First-principles data

DFT-r2SCAN predicts that the Al_Ge defect in a sheet of GeSe (6.25% Al substitution) (remark: doubtful) has an ionization potential (IP) of 4.93 eV.

DFT-HSE06 gives the (100) face of KSnH (potassium tin hydride) in Ama2 (slab thickness = 14.0 Å) an ionization potential (IP) of 2.91 eV.

DFT-PBEsol predicts that a (11-20)-oriented ordered Mg0.25Cd0.25Zn0.5Te surface in P3m1 (slab thickness = 6.6 Å) has an ionization potential (IP) of 5.58 eV.

DFT-HSE06 gives a neutral Pd-on-Se antisite (3-fold site) in a sheet of Pd2Se3 (20-atom cell) an ionization potential (IP) of 5.45 eV.

HISS predicts that the (010) surface of SrO2 in C2/c (7.6 Å film) has an ionization potential (IP) of 5.16 eV.

DFT-HSE06 gives a (11-20)-oriented PbVAsO6 surface in P312 (slab thickness = 5.0 Å) an ionization potential (IP) of 8.65 eV.

DFT (LDA) predicts that a (010)-oriented ordered In0.25Al0.75As0.25Sb0.75 surface in Cm (slab thickness = 4.3 Å) has an ionization potential (IP) of 5.36 eV.

DFT-PBEsol predicts that a (100)-oriented ordered Mg0.4Cd0.4Zn0.2S surface in Imm2 (slab thickness = 4.0 Å) has an ionization potential (IP) of 6.15 eV.

DFT-r2SCAN predicts that a two-dimensional crystal of Ca2HgI4 (calcium mercury iodide) in R-3m (1-layer) has an ionization potential (IP) of 6.29 eV.

DFT-PBEsol gives a (010)-oriented ordered LiBr0.5I0.5 surface in Cm (slab thickness = 6.5 Å) an ionization potential (IP) of 6.51 eV.

LAK gives the (101) face of CdO (cadmium oxide) in I4/m (slab thickness = 10.4 Å) an ionization potential (IP) of 5.83 eV.

BLYP gives a (010)-oriented film of Ag2PdF4 (silver palladium fluoride) (thickness: approx. 9 Å, indexing: ordered cell, substitution: Cl for outermost F) an ionization potential (IP) of 5.55 eV.

DFT-HSE06 predicts that a (001)-oriented Y2GeSb surface in Cmcm (slab thickness = 4.1 Å) has an ionization potential (IP) of 3.62 eV.

DFT-r2SCAN gives the (100) surface of YNbN2 in Pnma (8.4 Å film) an ionization potential (IP) of 3.92 eV.

MS0 predicts that the (010) surface of BaAu2SnS4 in I222 (3.8 Å film) has an ionization potential (IP) of 5.94 eV.

DFT-r2SCAN gives a (010)-oriented ordered Sc0.4In0.4Ga0.2N surface in Immm (slab thickness = 6.8 Å) an ionization potential (IP) of 4.24 eV.

DFT-HSE06 gives a (100)-oriented ThCuAsO surface in P4/nmm (slab thickness = 3.9 Å) an ionization potential (IP) of 3.93 eV.

TASK gives a (010)-oriented ordered Ga0.5Al0.5N surface in Pna21 (slab thickness = 6.3 Å) an ionization potential (IP) of 5.88 eV.

GAM gives the (010) surface of InGa3AlSb5 in Cm (6.6 Å film) an ionization potential (IP) of 4.60 eV.

DFT-PBEsol predicts that the (100) face of SrGaN (strontium gallium nitride) in P4/nmm (slab thickness = 5.7 Å) has an ionization potential (IP) of 3.51 eV.

HISS predicts that the (11-20) face of MgTi3O6 (magnesium titanium oxide) in R-3 (slab thickness = 10.3 Å) has an ionization potential (IP) of 5.21 eV.

BEEF-vdW predicts that a (010)-oriented FrSeO2F surface in P21/m (slab thickness = 16.5 Å) has an ionization potential (IP) of 6.69 eV.

HSE12 gives the (11-20) face of SrZnBiH (strontium zinc bismuth hydride) in P3m1 (slab thickness = 13.5 Å) an ionization potential (IP) of 4.62 eV.

r2SCAN+rVV10 gives a two-dimensional crystal of MgSnAt4 in C2/m (layer count 2) an ionization potential (IP) of 5.30 eV.

HISS+SOC gives the (11-20) surface of MgCdSTe in R3m (6.5 Å film) an ionization potential (IP) of 6.10 eV.

MS1 gives a two-dimensional crystal of C3N2H4I in C2/m (1-layer) an ionization potential (IP) of 5.67 eV.

r2SCAN+rVV10 predicts that the (001) surface of Sn2Se3 in Pnma (21.4 Å film) has an ionization potential (IP) of 5.33 eV.

DFT-r2SCAN predicts that a two-dimensional crystal of TiMn2S6 (titanium manganese sulfide) in C2/m (1-layer) has an ionization potential (IP) of 5.92 eV.

optPBE-vdW gives the (100) face of BaCaZnP2 (barium calcium zinc phosphide) in Cmc21 (slab thickness = 8.3 Å) an ionization potential (IP) of 3.70 eV.

BLYP predicts that the (110) face of Al2Se3 (aluminum selenide) in Imm2 (slab thickness = 7.3 Å) has an ionization potential (IP) of 5.98 eV.

HSE06+D3 gives a two-dimensional crystal of CdBr2 (cadmium bromide) in R-3m (layer count 4) an ionization potential (IP) of 8.07 eV.

HSE06+D3 gives a two-dimensional crystal of N2S3Cl2 in P21 (layer count 2) (remark: doubtful) an ionization potential (IP) of 6.58 eV.